DFT results

Compound & Space group & Method & Result \\
\hline
InHfF$_5$ & Immm & HSE06 hybrid DFT & computed VBM–CBM gap 5.1 eV \\
Sc$_3$Pd$_{12}$Bi & P4/mmm & r2SCAN meta-GGA & ΔE$_f$ -0.7 eV atom⁻¹ \\
C$_{20}$H$_{16}$N$_6$O$_8$S$_2$ & P$\bar{1}$ & r²SCAN+rVV10 & m$_e$* (9° from [111]) 18 mₑ; m$_e$* (24° from [1$\bar{1}$0]) 36 mₑ \\
MnRhPt14 & Amm2 & r2SCAN meta-GGA & volume 15 Å³ per atom \\